Compound, System, Method, Remark, log10[uptake rate on Mo(110) / uptake rate on SiO2] at 150 °C, log10[uptake rate on Mo(110) / uptake rate on SiO2] at 250 °C, log10[uptake rate on Mo(110) / uptake rate on SiO2] at 350 °C
clean Mo(110) surface versus an a-SiO2 surface with 4.1 OH groups per nm², "initial uptake of methoxo(methyl)bis(methylcyclopentadienyl)hafnium with no inhibitor, P_prec = 10 Pa", transition-state theory on optB88-vdW//r²SCAN+rVV10 (no better than guessing on published processes), "r2SCAN+rVV10 missed its lab check on sticking probabilities; first steps on ideal surfaces, not a film's selectivity; one patch of a glass that a learned potential made; the reference surface relaxed to a lower form; the slab has a lower form; this approach missed its lab check on selectivity; uptake on Mo(110) may be too high", 0.0, 0.0, 0.1